| compound | space group | functional | remark | result |
|---|---|---|---|---|
| U2IrGe2 | #12 | r²SCAN | the magnetic order is undecided | net magnetic moment μ 1.03 μ_B/atom |
| Ca3Pb4Hg3S10 | #6 | r²SCAN | - | density 6.24 g/cm³; E_hull (compound itself excluded from the hull) 50 meV per atom; cohesive energy per atom 3.45 eV/atom |